formula & symmetry & functional & bulk modulus [GPa] \\
\hline
MnNi$_{24}$O$_{30}$Zn$_{5}$ & C2/m, No. 12 & r2SCAN+U & 207 \\